formula, case, functional, remark, result
4-layer stack of BN in Ab Bc Cb Ac stacking, "stacking sequence read from the bottom up, capital letters denote anions", optB86b-vdW, not checked against measurements, VBM energy with the top-side vacuum level set to zero -6.007 eV; CBM energy referenced to the top-surface vacuum level -1.879 eV
multilayer MoSe2 (N = 4 layers) in AbA/BcB/CaC/AbA registry, "stacking sequence read from the bottom up, capital letters denote anions", HSE06 on r2SCAN+rVV10 geometries, not checked against measurements, "VBM at Γ relative to the vacuum level above -5.506 eV; VBM weight on layer 1 from the bottom 4 %; VBM weight on layer 2 from the bottom 28 %; VBM weight on layer 3 from the bottom 49 %; VBM weight on layer 4 from the bottom 18 %; CBM energy at 0.56 of the distance from Γ to K, referenced to the top-surface vacuum level -3.969 eV"
3-layer-thick WS2 nanosheet in AbA/BcB/CaC registry, "stacking sequence read from the bottom up, capital letters denote anions", optB86b-vdW, not checked against measurements, VBM energy with the top-side vacuum level set to zero -5.452 eV; CBM energy referenced to the top-surface vacuum level -4.211 eV
vdW stack of 4 MoS2 monolayers in AbA/BcB/AbA/BaB registry, "stacking sequence read from the bottom up, capital letters denote anions", optB86b-vdW, not checked against measurements, VBM energy with the top-side vacuum level set to zero -5.496 eV; CBM energy referenced to the top-surface vacuum level -4.487 eV
vdW stack of 4 WSe2 monolayers in AbA/BcB/AbA/BaB registry, "stacking sequence read from the bottom up, capital letters denote anions", rev-vdW-DF2 with spin-orbit coupling, not checked against measurements, "VBM at Γ relative to the vacuum level above -5.024 eV; VBM weight on layer 1 from the bottom 12 %; VBM weight on layer 2 from the bottom 48 %; VBM weight on layer 3 from the bottom 34 %; VBM weight on layer 4 from the bottom 6 %; CBM energy at 0.56 of the distance from Γ to K, referenced to the top-surface vacuum level -4.072 eV"